Benchmark for Cs2PoCl6 (Fm-3m)

### Lattice constant a
| source | value | notes |
|---|---|---|
| lab | 10.59 Å | face-centered cubic |
| DFT (r2SCAN) | 10.66 Å | calculated |

### Density
| source | value | notes |
|---|---|---|
| lab | 3.82 g/cm³ | face-centered cubic |
| DFT (r2SCAN) | 3.774 g/cm³ | calculated |
| r2SCAN+rVV10 | 3.99 g/cm³ | calculated |